Computed values

Q: What does HSE06+D3(BJ)-ATM give for Mg4As2S (P-6m2, #187)?
A: The computed minimum direct band gap is 1.391 eV.